DFT results

## Nb2 Re2 S7 Te1 (space group Pm)
HSE06+D3 results
shortest distance from Re to its first shell of neighbours: 2.373 Å
longest distance from Re to its first shell of neighbours: 2.662 Å